At the Boltzmann equation in r2SCAN, with Si's mass set to 72.6 level, Mg₂Si₂Sb₃P (C2) (temperature: 300, mass of: Si, mass: 72.6) shows a share of the lattice thermal conductivity that is tunnelling between modes at 300 K by the Boltzmann equation in r2SCAN, with one element's mass changed of 0.50 %, a share of the heat-carrying phonons' scattering that is by four-phonon collisions at 300 K by the Boltzmann equation in r2SCAN, with one element's mass changed of 9.4 %, a free path beyond which half of the heat is carried at 300 K by the Boltzmann equation in r2SCAN, with one element's mass changed of 238.4 nm, a lattice thermal conductivity along a at 300 K by the Boltzmann equation in r2SCAN, with one element's mass changed of 10.59 W/(m K), a lattice thermal conductivity along b at 300 K by the Boltzmann equation in r2SCAN, with one element's mass changed of 10.13 W/(m K) and a lattice thermal conductivity along c at 300 K by the Boltzmann equation in r2SCAN, with one element's mass changed of 9.48 W/(m K).

According to the Bethe-Salpeter equation (on r2SCAN's bands), Al(SO₄)F (P1̄) has a binding energy of the lowest singlet exciton by the Bethe-Salpeter equation of 1.499 eV, a height of the lowest singlet exciton above the lowest triplet of 586.9 meV, a separation of the lowest singlet from the first that isn't dark of 129 meV and a height of the first bright exciton above the lowest singlet of 1134 meV.

At the r²SCAN level, Gd₃AlO₆(221) surface (Cmc2₁) (remark: may be polar) shows a surface energy of 1.3 J/m2.

According to r²SCAN, SrSm₂Al₂O₇ (I4/mmm) has an electronic permittivity of 3.93, a lowest optical vibration at Γ of 89 cm⁻¹, a highest vibration at Γ, with the longitudinal shift of 776 cm⁻¹ and a mean frequency of the polar vibrations of 201 cm⁻¹.

At the r²SCAN level, LiYMgTeO₆ (P2₁) (NSP calculation) shows a formation energy of -2.5 eV/atom.

According to r²SCAN, CaHf₄O₉ (C2/m) has a magnetic moment of 0.0 μB/atom.

According to Ziman's formula (on r2SCAN's electron-phonon coupling, with PBEsol's spin-orbit correction), Ta₂W (I4/mmm) has a rise of the phonon-limited resistivity with temperature at 300 K in r2SCAN, with any correction for spin-orbit coupling of 0.356 % per K.

According to HSE06+D3, LiSnN (P63mc) has a computed band gap of 1.2 eV.